Computed values

Q: What does RPBE//r2SCAN+rVV10 give for the reaction C4H3S* + H2 → thiophene + H* at a full inhibitor layer of thiophene (bound by thiophene → C4H3S* + ½ H2; 3.9 per nm²) on bare TiN(100) (1.78 nm² cell) (remark: r2SCAN+rVV10 missed its lab check on layers' densities and losses; other bonds change too)?
A: The overall energy change of reaction from isolated reactants to isolated products is -0.54 eV and the desorption energy of the gaseous by-product is -1.05 eV.

Q: What does HSE06-D3(BJ)//r2SCAN+rVV10 give for the reaction RuCpEt(CO)2 → Ru(C5H5)Et(CO)* + CO (RuCpEt(CO)2 = dicarbonyl(cyclopentadienyl)(ethyl)ruthenium) at a full inhibitor layer of bis(dimethylamino)dimethylsilane (bound by SiMe2(NMe2)2 + H* → SiC4H12N* + C2H7N; 2.1 per nm²), less one molecule per cell, on amorphous SiO2 with 4.1 OH per nm² (1.45 nm² cell) (remark: not checked against measurements; a product has no bond to the surface, and might desorb; one patch of a glass that a learned potential made; the reference layer relaxed to a lower form; the slab has a lower form)?
A: The final-state energy with products adsorbed, relative to reactants at infinite separation is 1.35 eV and the overall energy change of reaction from isolated reactants to isolated products is 1.82 eV.

Q: What does HSE06-D3(BJ)//r2SCAN+rVV10 give for the reaction [C6H7N]* + HfCl4 → [C6H7N]·HfCl4* at a full inhibitor layer of aniline (bound by aniline → C6H6N* + H*; 1.7 per nm²) on HfO2 (amorphous, bare surface) (supercell area of 1.19 nm²) (remark: not checked against measurements; one patch of a glass that a learned potential made)?
A: The final-state energy with products adsorbed, relative to reactants at infinite separation is -1.84 eV and the overall energy change of reaction from isolated reactants to isolated products is 1.38 eV.

Task: estimate the optB88-vdW//r2SCAN+rVV10 result for the reaction HfCp2Cl2 → Hf(C5H5)2Cl* + Cl* (HfCp2Cl2 = dichlorobis(cyclopentadienyl)hafnium) at a full inhibitor layer of aniline (bound by aniline → C6H6N* + ½ H2; 2.7 per nm²) on bare (110) face of tungsten (supercell area of 1.48 nm²) (remark: not checked against measurements).
Answer: final-state energy with products adsorbed, relative to reactants at infinite separation -0.95 eV

Q: What does rev-vdW-DF2//r2SCAN+rVV10 give for the reaction HfCl4 → HfCl3* + Cl* at a full inhibitor layer of phenol (bound by phenol → C6H5O* + ½ H2; 4.7 per nm²), less one molecule per cell, on bare (111) face of copper (supercell area of 1.48 nm²) (remark: not checked against measurements; the inhibitors move aside, over an unknown barrier)?
A: The final-state energy with products adsorbed, relative to reactants at infinite separation is 0.11 eV.